Simulation summary

Hf3B4N (No. 166), spin-orbit: if heavy by the Boltzmann equation for a metal (r2SCAN, scaled by Ziman's formula, with PBEsol's spin-orbit correction) -> phonon-limited resistivity at 77 K by Ziman's formula in r2SCAN, with any correction for spin-orbit coupling 1.13 μΩ cm
AlRe2Ta (No. 225), spin-orbit: if heavy by the Boltzmann equation for a metal (r2SCAN, scaled by Ziman's formula, with PBEsol's spin-orbit correction) -> phonon-limited resistivity at 77 K by Ziman's formula in r2SCAN, with any correction for spin-orbit coupling 2.52 μΩ cm
TaV3B6 (Amm2), spin-orbit: if heavy by the Boltzmann equation for a metal (r2SCAN, scaled by Ziman's formula, with PBEsol's spin-orbit correction) -> phonon-limited resistivity at 77 K by Ziman's formula in r2SCAN, with any correction for spin-orbit coupling 0.87 μΩ cm
TiP-type HfP, spin-orbit: if heavy by the Boltzmann equation for a metal (r2SCAN, scaled by Ziman's formula, with PBEsol's spin-orbit correction) -> phonon-limited resistivity at 77 K by Ziman's formula in r2SCAN, with any correction for spin-orbit coupling 5.07 μΩ cm
TiP-type HfAs (No. 194), spin-orbit: if heavy by the Boltzmann equation for a metal (r2SCAN, scaled by Ziman's formula, with PBEsol's spin-orbit correction) -> phonon-limited resistivity at 77 K by Ziman's formula in r2SCAN, with any correction for spin-orbit coupling 8.41 μΩ cm
Hf4C3 (C2/m), spin-orbit: if heavy by the Boltzmann equation for a metal (r2SCAN, scaled by Ziman's formula, with PBEsol's spin-orbit correction) -> phonon-limited resistivity at 77 K by Ziman's formula in r2SCAN, with any correction for spin-orbit coupling 2.25 μΩ cm
CuRu3Hf4Sb4 (No. 215), spin-orbit: if heavy by the Boltzmann equation for a metal (r2SCAN, scaled by Ziman's formula, with PBEsol's spin-orbit correction) -> phonon-limited resistivity at 77 K by Ziman's formula in r2SCAN, with any correction for spin-orbit coupling 11.50 μΩ cm
Pt3Zn2Ga (P4/mmm), spin-orbit: if heavy by the Boltzmann equation for a metal (r2SCAN, scaled by Ziman's formula, with PBEsol's spin-orbit correction) -> phonon-limited resistivity at 77 K by Ziman's formula in r2SCAN, with any correction for spin-orbit coupling 1.41 μΩ cm
BiSc3Sb2 (No. 194) by the Boltzmann equation for a metal (r2SCAN, scaled by Ziman's formula, with PBEsol's spin-orbit correction) -> phonon-limited resistivity at 77 K by Ziman's formula in r2SCAN, with any correction for spin-orbit coupling 4.15 μΩ cm
MgPd2Sn (Fm-3m), spin-orbit: if heavy by the Boltzmann equation for a metal (r2SCAN, scaled by Ziman's formula, with PBEsol's spin-orbit correction) -> phonon-limited resistivity at 77 K by Ziman's formula in r2SCAN, with any correction for spin-orbit coupling 2.17 μΩ cm
Th2CN (No. 166), spin-orbit: if heavy by the Boltzmann equation for a metal (r2SCAN, scaled by Ziman's formula, with PBEsol's spin-orbit correction) -> phonon-limited resistivity at 77 K by Ziman's formula in r2SCAN, with any correction for spin-orbit coupling 3.58 μΩ cm
HfB (Cmcm), spin-orbit: if heavy by the Boltzmann equation for a metal (r2SCAN, scaled by Ziman's formula, with PBEsol's spin-orbit correction) -> phonon-limited resistivity at 77 K by Ziman's formula in r2SCAN, with any correction for spin-orbit coupling 2.07 μΩ cm
211 MAX phase AlHf2C by the Boltzmann equation for a metal (r2SCAN, scaled by Ziman's formula, with PBEsol's spin-orbit correction) -> phonon-limited resistivity at 77 K by Ziman's formula in r2SCAN, with any correction for spin-orbit coupling 2.24 μΩ cm
Ir2B (No. 194) by the Boltzmann equation for a metal (r2SCAN, scaled by Ziman's formula, with PBEsol's spin-orbit correction) -> phonon-limited resistivity at 77 K by Ziman's formula in r2SCAN, with any correction for spin-orbit coupling 2.47 μΩ cm
Sc3TeS (P21/m) by the Boltzmann equation for a metal (r2SCAN, scaled by Ziman's formula, with PBEsol's spin-orbit correction) -> phonon-limited resistivity at 77 K by Ziman's formula in r2SCAN, with any correction for spin-orbit coupling 11.81 μΩ cm
AuAgPd (No. 141), spin-orbit: if heavy by the Boltzmann equation for a metal (r2SCAN, scaled by Ziman's formula, with PBEsol's spin-orbit correction) -> phonon-limited resistivity at 77 K by Ziman's formula in r2SCAN, with any correction for spin-orbit coupling 0.70 μΩ cm